Simulation summary

| compound | case | method | remark | distance between the attacked P and the leaving O [angstrom] | interatomic distance from the attacked P center to the attacking H of the reacting molecule [angstrom] | distance between the molecule's attacking and transferred hydrogen atoms [angstrom] | O(leaving)–H(transferred) distance [angstrom] |
|---|---|---|---|---|---|---|---|
| borophosphosilicate glass with three B and two P to 14 Si (modelled as Si28B6P4O75) | reaction P-O + H2 → P-H + H-O of one molecule with one P-O bond, at one 1.56 Å bond picked as typical, with the attacked P bonded to 4 O, and the leaving O to 1 P and 1 Si at an angle of 143° to the bond, with the molecule beside it, before it reacts | r2SCAN+rVV10 | the glass is a bond-switching model | 1.56 | 3.11 | 0.74 | 2.63 |
| P-doped silica glass (PSG, atomic P/Si = 1/8, Si32P4O74 supercell) | reaction P-O + H2 → P-H + H-O of one molecule with one P-O bond, at one 1.58 Å bond picked for a low product, with the attacked P bonded to 4 O, and the leaving O to 1 P and 1 Si at an angle of 147° to the bond, with the molecule beside it, before it reacts | r2SCAN+rVV10 | the glass is a bond-switching model | 1.58 | 3.55 | 0.75 | 3.34 |